octafluorocyclobutane adsorbed on hydroxylated hexagonal La2O3(0001), with 10.0 OH per nm², coverage 0.83 per nm², intact by r2SCAN+rVV10 (remark: one of several forms of this termination; the surface is metastable, as it has a lower form; a bond of the surface opens) → shortest bond from adsorbate F to surface La 2.94 Å, maximum change in C–F bond length upon adsorption -0.012 Å